{"formula": "BaSrBi2O6", "sg": "P2_1", "case": "electrons", "xc": "HSE06+SOC", "Seebeck coefficient S at T = 900 K and doping concentration 1e+18 cm⁻³ [μV K⁻¹]": -524, "Seebeck coefficient S at T = 900 K and doping concentration 1e+19 cm⁻³ [μV K⁻¹]": -365, "Seebeck coefficient S at T = 900 K and doping concentration 1e+20 cm⁻³ [μV K⁻¹]": -199, "Seebeck coefficient S at T = 900 K and doping concentration 1e+21 cm⁻³ [μV K⁻¹]": -82}